Calculated properties

With BEEF-vdW, we obtain for orthorhombic intermetallic V2Ir5Mn (No. 38) (lattice fixed to that of Ta2Ir5Mn) a mean density of states in a window of roughly ±0.2 eV centred on EF of 0.777 states/eV per atom, a spin polarisation in the vicinity of the Fermi level of -21.80 % and a highest spin magnetic moment among all atomic sites of 2.944 Bohr magnetons.

With LDA, we obtain for hexagonal C2SeSnZr4 (No. 187) (biaxially strained by -1.5% in the (0001) plane) a mean density of states in a window of roughly ±0.2 eV centred on EF of 0.343 states/eV per atom.